Simulation summary

the La-Ni compound LaNi2 (#141) was studied in r²SCAN, where its smallest nickel–nickel separation d_min equals 2.33 Å and its shortest La–Ni distance equals 3.07 Å. MnTe2S6 (C2/m) was studied in r2SCAN+rVV10, where its single-crystal elastic constant C46 equals 0.7 GPa. the radium lanthanum platinum oxide RaLa2PtO5 (#127) was studied in HSE, where its theoretical energy band gap equals 3.73 eV. Within r²SCAN, KTlBaF6 (P-31c) is found to have a 5p-projected electron count per Ba site in the occupied bands of 5.9, a Ba 5p-band center vs. VBM (occupied states) of -8.59 eV, a 2p-projected electron count per F site in the occupied bands of 5.7 and a F 2p-band center vs. VBM (occupied states) of -1.01 eV. NaPbBr2Cl (#63) was studied in HSE, where its theoretical energy band gap equals 4.23 eV. Within r2SCAN+rVV10, C10H12Se4 (#14) is found to have an average Bader volume per C atom of 11.2 Å3, an average Bader volume per H atom of 6.4 Å3 and an average Bader volume per Se atom of 28.4 Å3. Within r²SCAN, the barium copper gallium germanide Ba2CuGa4Ge3 (#115) is found to have an absorption cross section per particle volume (C_abs/V) for a small sphere immersed in water, 400 to 700 nm of 13 μm²/μm³ and an absorption cross section per particle volume (C_abs/V) for a small sphere immersed in water, 700 to 1350 nm of 4.7 μm²/μm³. Within r2SCAN+rVV10, the lanthanum yttrium selenide La2YSe3 (#164) is found to have an interband imaginary permittivity ε″ at 3 eV of 1.4 and an interband imaginary permittivity ε″ at 5 eV of 6.9. CaAl2Sb2O7 (#155) was studied in r2SCAN shifted to the HSE06 gap, where its direct absorption onset at α = 1 μm⁻¹ equals 4.65 eV, its theoretical absorption threshold measured from the band-gap energy equals 0.34 eV, its direct absorption onset at α = 10 μm⁻¹ equals 4.66 eV, its absorption coefficient at 589 nm from direct transitions equals 0.00 per μm and its ideal PCE at 0.5 μm absorber thickness (direct transitions only) equals 0.0 %. Na2Cr2SnS6 (C2/m) was studied in r²SCAN, where its V/N equals 20.4 Å3/atom. Within r²SCAN, the cobalt rhodium titanium selenide CoRhTiSe4 (#8) (remark: elastically unstable) is found to have a single-crystal elastic constant C44 of 53.7 GPa, a single-crystal elastic constant C55 of 49.4 GPa, a single-crystal elastic constant C66 of -7.5 GPa, a single-crystal elastic constant C15 of -14.8 GPa, a single-crystal elastic constant C25 of 10.6 GPa and a single-crystal elastic constant C35 of 7.3 GPa. AgAuZn (P63/mmc) was studied in r²SCAN, where its 4d-projected electron count per Ag site in the occupied bands equals 9.9, its normalized first moment of the occupied Ag 4d projected density of states about E_F equals -4.86 eV, its 5d-projected electron count per Au site in the occupied bands equals 9.8, its normalized first moment of the occupied Au 5d projected density of states about E_F equals -4.83 eV, its 3d-projected electron count per Zn site in the occupied bands equals 10 and its normalized first moment of the occupied Zn 3d projected density of states about E_F equals -7.65 eV.